{"compound": "amorphous InGaZnO4 (cooled at 270 K/ps)", "system": "O atom (neighbours Ga at 1.80 Å (which has 4 O), Ga at 1.85 Å (4 O), In at 2.24 Å (6 O)), defect-free, quenched sample 2, 1 eV broadening, energy scale calibrated to ZnO's measured peak", "method": "LAK with a full core hole on r2SCAN geometries", "remark": "not checked against measurements; a learned potential made the glass", "absolute height of the 1st of 2 peaks in the oxygen K-edge absorption spectrum [Mb]": 1.23, "O K-edge XAS peak cross-section (peak 2 of 2) [Mb]": 0.60}